F-43m InP(100) on Pca21 PtGeSe(010) by r²SCAN+rVV10 with HSE06 band edges -> valence offset (film less substrate) -0.389 eV, conduction offset (film less substrate) 0.0954 eV
P42/mnm GeO2(100) on Fm-3m CsH(100) by r²SCAN+rVV10 with HSE06 band edges -> valence offset (film less substrate) -3.55 eV, conduction offset (film less substrate) -3.02 eV
P-3m1 SrZn2P2(0001) on Pm-3m BaZrO3(100) by r²SCAN+rVV10 with HSE06 band edges -> valence offset (film less substrate) 2.68 eV, conduction offset (film less substrate) -0.557 eV
P-3m1 MgI2(01-11) on P4mm BaTiO3(100) by r²SCAN+rVV10 with HSE06 band edges -> valence offset (film less substrate) 2.02 eV, conduction offset (film less substrate) 2.87 eV
C2/m CuNbO3(021) on P63/mmc MoTe2(0001) by r²SCAN+rVV10 with HSE06 band edges -> valence offset (film less substrate) -1.11 eV, conduction offset (film less substrate) -0.0757 eV
rhombohedral B (01$\bar{1}$2)/half-Heusler LiZnN (100) heterointerface, fit 3 by r²SCAN+rVV10 with HSE06 band edges -> valence offset (film less substrate) 0.591 eV, conduction offset (film less substrate) 0.745 eV
emplectite BiCuS$_{2}$ (100)/tetragonal Tb$_{2}$O$_{2}$Te (102) heterointerface by r²SCAN+rVV10 with HSE06 band edges (remark: 4f levels left out) -> valence offset (film less substrate) -0.569 eV, conduction offset (film less substrate) -1.13 eV
C2/c SrGeO3(10-1) on C2/c SrSiO3(10-1) by r²SCAN+rVV10 with HSE06 band edges -> valence offset (film less substrate) 0.103 eV, conduction offset (film less substrate) -1.09 eV
monoclinic HfS$_{3}$ (001)/SiC (110) [F$\bar{4}$3m] heterointerface by r²SCAN+rVV10 with HSE06 band edges -> valence offset (film less substrate) 0.226 eV, conduction offset (film less substrate) -0.0602 eV
tetragonal AgGaS$_{2}$ (101)/tetragonal TlInSe$_{2}$ (211) heterointerface by r²SCAN+rVV10 with HSE06 band edges -> valence offset (film less substrate) -1.11 eV, conduction offset (film less substrate) 0.216 eV
perovskite PrScO$_{3}$ (100)/cubic Rb$_{2}$O (110) heterointerface, fit 2 by r²SCAN+rVV10 with HSE06 band edges (remark: 4f levels left out) -> valence offset (film less substrate) -1.93 eV, conduction offset (film less substrate) 1.39 eV
orthorhombic SrCaSn (100)/hexagonal ZnO (10$\bar{1}$0) heterointerface by r²SCAN+rVV10 with HSE06 band edges -> valence offset (film less substrate) 2.72 eV, conduction offset (film less substrate) 0.816 eV